Computed values

Calculations on Li$_{i}$ in chalcopyrite cadmium germanium diarsenide with a hydrogen-like model (on r²SCAN's band mass) (remark: a hydrogen-like estimate) yield a defect's donor level, below the conduction-band bottom of 0.00 eV and a defect's deepest level, from the nearer band edge of 0.00 eV.
Calculations on Cr on Sn's site in Zn2SnSiN4 [Pmn21] with r²SCAN, against HSE06's band edges yield a defect's donor level, below the conduction-band bottom of 1.36 eV and a defect's deepest level, from the nearer band edge of 1.20 eV.
With r²SCAN, against HSE06's band edges, we obtain for H$_{i}$ in monoclinic copper germanium sulphide a defect's donor level, below the conduction-band bottom of 0.25 eV, a defect's deepest level, from the nearer band edge of 0.25 eV, a defect's acceptor level, above the valence-band top of 0.95 eV and a formation energy of interstitial H⁺ at the valence-band top of 1.06 eV.
Calculations on Mn$_{Te}$ in TeSeO$_{4}$ [Ima2] with r²SCAN, against HSE06's band edges yield a defect's donor level, below the conduction-band bottom of 4.11 eV and a defect's acceptor level, above the valence-band top of 1.49 eV.
With a hydrogen-like model (on r²SCAN's band mass), we obtain for Ga$_{i}$ in SnGe$_{2}$Si [I-42d] (remark: a hydrogen-like estimate) a defect's donor level, below the conduction-band bottom of 0.01 eV and a defect's deepest level, from the nearer band edge of 0.01 eV.
Calculations on Al on Sn's site in Mg2SnGeP4 [I-4] with r²SCAN, against HSE06's band edges yield a defect's donor level, below the conduction-band bottom of 2.14 eV, a defect's acceptor level, above the valence-band top of 0.13 eV and a defect's deepest level, from the nearer band edge of 0.13 eV.
Calculations on Cu$_{i}$ in PtSi$_{64}$ [R-3m] with a hydrogen-like model (on r²SCAN's band mass) (remark: a hydrogen-like estimate) yield a defect's donor level, below the conduction-band bottom of 0.03 eV and a defect's deepest level, from the nearer band edge of 0.03 eV.
Calculations on H$_{i}$ in Ga$_{8}$SbAs$_{7}$ [F-43m] with r²SCAN, against HSE06's band edges yield a defect's donor level, below the conduction-band bottom of 0.26 eV, a defect's deepest level, from the nearer band edge of 0.26 eV, a defect's acceptor level, above the valence-band top of 0.65 eV and a formation energy of interstitial H⁺ at the valence-band top of 1.54 eV.
Calculations on Zn$_{i}$ in sillenite-type Bi$_{12}$GeO$_{20}$ with r²SCAN, against HSE06's band edges yield a defect's donor level, below the conduction-band bottom of 1.07 eV and a defect's deepest level, from the nearer band edge of 1.07 eV.
Calculations on Ge$_{i}$ in Cd$_{2}$Sn$_{2}$Sb$_{3}$As [C2] with a hydrogen-like model (on r²SCAN+rVV10's band mass) (remark: a hydrogen-like estimate) yield a defect's donor level, below the conduction-band bottom of 0.00 eV and a defect's deepest level, from the nearer band edge of 0.01 eV.
With r²SCAN, against HSE06's band edges, we obtain for Be$_{i}$ in Y$_{3}$IrO$_{6}$ [R-3] a defect's donor level, below the conduction-band bottom of 2.93 eV, a defect's acceptor level, above the valence-band top of 1.66 eV and a defect's deepest level, from the nearer band edge of 1.76 eV.
Calculations on interstitial Al in MgB9N [R-3m] with a hydrogen-like model (on r²SCAN's band mass) (remark: a hydrogen-like estimate) yield a defect's donor level, below the conduction-band bottom of 0.03 eV.